RPBE at r²SCAN's lattice gives a nearest-neighbor Si_{In}–V_{Ga} pair in CuAu-type In0.5Ga0.5As (alternating (001) In and Ga planes as an ordered stand-in for a mainly random alloy, charge state q = -2, symmetry C1) a mean Si–As distance over 4 neighbors of the defect Si atom in a 64-site cell with one k-point of 2.417 Å.